First-principles data

Crystal  Symmetry  Case  Theory  Remark  Result
HfMnIr2Co2Al2  P-4m2  neutral Hf vacancy, 32-atom cell, from the pure elements  N12  doubtful: it includes the strain energy of another functional's geometry  defect formation energy 5.19 eV
ScBiS₃  P2₁/m  substitutional Sb impurity at the S site (next to 3 Bi), 1 in 24  DFT (r2SCAN)  -  substitution energy E_sub 1.76 eV
C11b molybdenum digermanide  -  substitutional Au impurity at the Ge site, 1 in 18  DFT (r2SCAN)  -  electronic DOS in a window of about ±0.4 eV centered on the Fermi energy 0.359 states/eV per atom
Sc₂Co₂Si  C2/m  neutral Sc vacancy, 35-atom cell  N12  -  electronic DOS in a window of about ±0.4 eV centered on the Fermi energy 0.942 states/eV per atom